Simulation summary

formula & space group & functional & magnetic moment [μB per atom] \\
\hline
Zr4CoPd & P4/mmm & TM & 0.15 \\